Compound; Symmetry; System; Theory; Remark; Result
TiNbAs; P4/nmm; -; optB88-vdW; -; ΔEf -0.45 eV per atom
HfZr2PtAu2Al3; #38; -3% biaxial strain in the (001) plane; r²SCAN; -; "longest Zr–X distance (X = first-shell neighbor) 3.642 Å; strain perpendicular to the (001) plane 3.045 %"
Cd2MgSSe2; #164; -; PET-OMAD-S (machine-learned potential); -; "polycrystalline shear modulus in the Voigt-Reuss-Hill approximation 34.39 GPa; Hill-averaged Young's modulus 88.36 GPa; single-crystal elastic constant C11 113.0 GPa; single-crystal elastic constant C12 43.43 GPa; single-crystal elastic constant C13 48.37 GPa; single-crystal elastic constant C33 109.5 GPa"
C10H9NO2; #4; at 4 GPa; HSE06+D3(BJ); -; calculated direct gap Eg,dir 3.748 eV
CdHfN2; #156; -; r²SCAN; -; elastic Debye temperature θD 359.6 K
PdO2F2; #2; -; r2SCAN+D3(BJ); doubtful; direction-averaged hole mass mh (harmonic mean) 3.608 m0
RhCu3Al6; P3m1; -; PET-OMat-S (machine-learned potential); without LO-TO splitting; highest phonon wavenumber at q = 0 (without LO–TO splitting) 355 1/cm
LaTiTaO6; #163; -; r²SCAN; -; ΔEf -3.50 eV per atom
Pd6SiC2; #174; -; GGA-PBEsol; -; electronic density of states near the Fermi level (within about 0.2 eV) 0.315 states/eV per atom
SrCaFeH6; F-43m; -; MACE-MPA-0 (machine-learned potential); -; ΔEf -0.57 eV per atom
9R Li; R-3m; -; HSE03; -; "electronic density of states near the Fermi level (within about 0.2 eV) 0.432 states/eV per atom; average Fermi velocity 8.761 10⁵ m/s; ΔE vs. BCC -5.41 meV atom⁻¹"
BiTl2FeO6; #1; spins up-up-down; GGA-PBEsol; -; "largest atomic spin magnetic moment 3.619 μB; ΔE vs. the FM-start solution -52.35 meV per Fe atom"
C14H4S12; P-1; -; r2SCAN+D3(BJ); without LO-TO splitting; highest phonon wavenumber at q = 0 (without LO–TO splitting) 3177 1/cm
Mg2CoPN4; #121; -; MACE-MPA-0 (machine-learned potential); -; ΔEf -0.50 eV per atom
HgMg4Se2Te3; #160; +1.6% uniaxial strain along [11-20]; HSE; -; "calculated direct gap Eg,dir 1.496 eV; direction-averaged hole mass mh (harmonic mean) 0.307 m0"
spinel Ni2GeO4; -; +3% uniaxial strain along [110]; r2SCANh; -; calculated band gap 3.31 eV